Computed values

[HSE06] rhombohedral LaAlO3 in R-3c, Fe on Al's site, in its lowest form at each charge (remark: rough, as the host's stress is far from linear; the spin is unsure; the supercell may bias an open shell's anisotropy; a doubtful electronic state; it may have changed its form; not checked against measurements): transition level above the valence band top at -2% biaxial strain in the (001) plane (+1/0) = 1.273 eV